First-principles data

Crystal & Space group & System & Theory & Remark & Equilibrium activation energy Q for diffusion via Mo vacancies in the Mo-rich limit, measured from its lowest-energy site [eV] & Q (V_Mo mechanism, equilibrium, P-rich, from the most stable site) [eV] \\
\hline
hexagonal MoP & P-6m2 & Ti solute, chemical potentials bounded by the elemental phases or spontaneous vacancy formation, competing compounds not considered & RPBE on r²SCAN geometries & the same calculation in r2SCAN missed its lab check; this route is in doubt & 5.90 & 4.64 \\